Crystal; Space group; System; Method; Electron affinity (EA) [eV]
BaAgSb; I41md; (100) surface, 4.7 Å film; DFT-PBEsol; 1.8